DFT results

HSE06 ΔSCF on r2SCAN geometries predicts that N on O's site next to a vacancy of O in α-Al2O3 (R-3c) (charge +1, atom: Al with 4 O at 1.78 to 2.00 Å and 1 N at 1.87 Å, 1.9 Å from the defect) (remark: such values missed their lab check, which had only other elements) has an Al 2p core-level binding energy shift from the defect-free crystal of -0.14 eV.
r2SCAN ΔSCF on HSE06 geometries predicts that an Al atom (bonded to 4 O at 1.74 to 1.79 Å; 2.2 Å from the defect's centre; 4.8 Å into the amorphous Al2O3 from the interface at the Ga face (0001) of Al0.25Ga0.75N) at an O vacancy (charge +2; 3.9 Å into the amorphous Al2O3 from the interface at the N face (000-1) of Al0.25Ga0.75N) in a stack of Al0.25Ga0.75N(0001) with an overlayer of Al2O3 (remark: atoms' shifts narrowly missed their lab check; one small model of the interface; the glass has partly ordered; includes a wider rearrangement of the stack; atoms move off their sites; the frozen core made Al's shifts 12% off in test molecules) has a XPS binding-energy shift of Al 2p from the same atom's defect-free value of 0.87 eV.
r2SCAN ΔSCF on HSE06 geometries gives an Al atom (bonded to 1 H at 1.62 Å, 3 O at 1.77 to 2.10 Å and 1 Si at 2.43 Å; bonded to the added H; 2.1 Å into the amorphous Al2O3 from the interface) at an O vacancy with added H (charge -1; 1.2 Å into the amorphous Al2O3 from the interface) in a stack of amorphous Al2O3 on amorphous SiO2 (remark: atoms' shifts narrowly missed their lab check; one small model of the interface; atoms move off their sites; the frozen core made Al's shifts 12% off in test molecules) a ΔEB(Al 2p) referenced to the average line position inside the a-Al2O3 layer without the defect of -1.76 eV.
PBEsol ΔSCF on r2SCAN geometries gives interstitial nitrogen in wurtzite AlN (charge +3, atom: Al with 5 N at 1.84 to 2.32 Å and 3 Al at 2.59 to 2.60 Å, 2.3 Å from the defect) (remark: such values missed their lab check, which had only other elements) an Al 2p core-level binding energy shift from the defect-free crystal of 1.69 eV.
r2SCAN ΔSCF on HSE06 geometries predicts that an Al atom (bonded to 4 O at 1.76 to 1.81 Å; 3.1 Å from the defect's centre; 1.2 Å into the amorphous Al2O3 from the interface) at an O vacancy (charge 0; 2.0 Å into the amorphous Al2O3 from the interface) in a stack of amorphous Al2O3 on amorphous InGaZnO4 (remark: atoms' shifts narrowly missed their lab check; one small model of the interface; includes a wider rearrangement of the stack; the frozen core made Al's shifts 12% off in test molecules; not converged with the cell's size) has a ΔEB(Al 2p) referenced to the average line position inside the a-Al2O3 layer without the defect of 0.39 eV.